compound; space group; case; method; remark; result
B2 NiAl; Pm-3m; -; DFT (LDA); -; "electronic DOS in a window of about ±0.2 eV centered on the Fermi energy 0.395 states/eV per atom; mean Fermi speed 7.601 10⁵ m/s"
Nb1 W1; Cmmm, #65; at 12 GPa; LDA (VWN); doubtful: the k-mesh, or the interpolation on it, may be too coarse; electronic DOS in a window of about ±0.2 eV centered on the Fermi energy 0.585 states/eV per atom
1T-PtSe2; P-3m1; +1% biaxial strain in the (0001) plane; rev-vdW-DF2; -; "electronic DOS in a window of about ±0.2 eV centered on the Fermi energy 0.251 states/eV per atom; mean Fermi speed 4.507 10⁵ m/s; strain energy 2.235 meV atom⁻¹; mean in-plane stress σ_∥ (positive = tensile) 1.742 GPa"
ordered NiSn0.75Si0.25; Pm, #6; -; rSCAN; -; electronic DOS in a window of about ±0.2 eV centered on the Fermi energy 0.303 states/eV per atom
Fe1 Pt2; I4/mmm, #139; on the lattice of FeNi2; DFT (PBEsol); -; "electronic DOS in a window of about ±0.2 eV centered on the Fermi energy 1.141 states/eV per atom; mean Fermi speed 4.388 10⁵ m/s; degree of spin polarisation around E_F 29.43 %; largest on-site spin moment 1.590 μ_B"
rutile RuO2; -; -; DFT (PBE); -; electronic DOS in a window of about ±0.2 eV centered on the Fermi energy 0.549 states/eV per atom
γ′-WCo3; -; -; DFT (PBEsol); -; "electronic DOS in a window of about ±0.2 eV centered on the Fermi energy 0.766 states/eV per atom; mean Fermi speed 2.328 10⁵ m/s; degree of spin polarisation around E_F -5.86 %; G_Hill 170.1 GPa; Hill Young's modulus E_H 430.2 GPa; elastic tensor component C11 470.7 GPa"
N2 V1 W1; R-3m, #166; on the lattice of TiWN2; LAK; -; "electronic DOS in a window of about ±0.2 eV centered on the Fermi energy 0.604 states/eV per atom; mean Fermi speed 3.460 10⁵ m/s; degree of spin polarisation around E_F 53.46 %; largest on-site spin moment 1.981 μ_B"
C2 Ge2 Si3 Sn1; Cm, #8; +2% uniaxial strain along [100]; DFT (LDA); -; electronic DOS in a window of about ±0.2 eV centered on the Fermi energy 0.090 states/eV per atom
NbTi3Si4; Pmmm; -0.75% biaxial strain in the (100) plane; DFT (PBE); -; "electronic DOS in a window of about ±0.2 eV centered on the Fermi energy 0.622 states/eV per atom; strain energy 1.241 meV atom⁻¹; mean in-plane stress σ_∥ (positive = tensile) -1.569 GPa"
Cu1 Ni1 Sc2 V2; P4/mmm, #123; on the lattice of Sc2V2NiAg; DFT (PBEsol); -; electronic DOS in a window of about ±0.2 eV centered on the Fermi energy 1.000 states/eV per atom
Au1 Cu2; I4/mmm, #139; -; DFT (PBE); -; "electronic DOS in a window of about ±0.2 eV centered on the Fermi energy 0.303 states/eV per atom; mean Fermi speed 10.42 10⁵ m/s"
Co1 Ni1 Si2; Pmn2_1, #31; -1.5% biaxial strain in the (100) plane; DFT (PBE); -; "electronic DOS in a window of about ±0.2 eV centered on the Fermi energy 0.331 states/eV per atom; strain energy 1.678 meV atom⁻¹; mean in-plane stress σ_∥ (positive = tensile) -1.553 GPa"
Pt1 Sr1 Zn1; Ima2, #46; +0.8% biaxial strain in the (001) plane; DFT (LDA); -; electronic DOS in a window of about ±0.2 eV centered on the Fermi energy 0.417 states/eV per atom
Nb1 S4 W1; Cm, #8; -4.5% uniaxial strain along [010], other dimensions held; rev-vdW-DF2; -; "electronic DOS in a window of about ±0.2 eV centered on the Fermi energy 0.524 states/eV per atom; strain energy 28.04 meV atom⁻¹; stress along the uniaxial loading direction (positive for tension) -11.09 GPa"
Cu2 Ge1 Li4 Sb1; P-4m2, #115; -; LAK; -; electronic DOS in a window of about ±0.2 eV centered on the Fermi energy 0.208 states/eV per atom